Simulation summary

Compound, Case, Theory, Remark, Result
"H-terminated Si(100)-(2×1), one H per surface dimer atom", "reaction C4H10O3P* + H2 → BuPO3H2 + H* at a full inhibitor layer of butylphosphonic acid (bound by BuPO3H2 + H* → PC4H10O3* + H2; 5.1 per nm²), 1.18 nm² supercell", r²SCAN+rVV10, this method missed its lab check on layers' densities and losses, ΔEr for non-interacting reactants going to non-interacting products 1.71 eV
OH-terminated amorphous Al2O3 (7.2 OH nm⁻²), "bis(acetylacetonato)dioxomolybdenum adsorbed on a full inhibitor layer of bis(dimethylamino)dimethylsilane (bound by SiMe2(NMe2)2 + H* → SiC4H12N* + C2H7N; 1.8 per nm²), 1.11 nm² supercell", HSE06-D3(BJ)//r²SCAN+rVV10, not checked against measurements; crowded by its periodic images; one patch of a glass that a learned potential made; the slab has a lower form, E_ads of the molecule (negative = bound) -0.89 eV
"amorphous HfO2 with 6.7 OH per nm², carrying the product of O-H* + MoOF4 → O-MoOF3* + HF", "H2 adsorbed, 1.19 nm² cell", optB88-vdW//r²SCAN+rVV10, not checked against measurements; one patch of a glass that a learned potential made; the precursor's own reaction is doubtful, E_ads of the molecule (negative = bound) -0.10 eV
clean Cu(100) surface, "reaction Ru(tmm)(CO)3 → C7H5O3Ru* + H* (by C-H scission; Ru(tmm)(CO)3 = tricarbonyl(trimethylenemethane)ruthenium), in-plane cell area 1.01 nm², pressure of the gas 10 Pa", transition-state theory on optB88-vdW//r²SCAN+rVV10, r2SCAN+rVV10 missed its lab check on sticking probabilities; assumes that the H is carried off; the adsorbed molecule has a nearly broken bond, "log₁₀ of the net reaction rate per surface site (s⁻¹) at 150 °C, side reactions ignored -7.1; log₁₀ of the net reaction rate per surface site (s⁻¹) at 250 °C, side reactions ignored -3.6; log₁₀ of the net reaction rate per surface site (s⁻¹) at 350 °C, side reactions ignored -2.9; log₁₀ of the net reaction rate per surface site (s⁻¹) at 450 °C, side reactions ignored -2.5"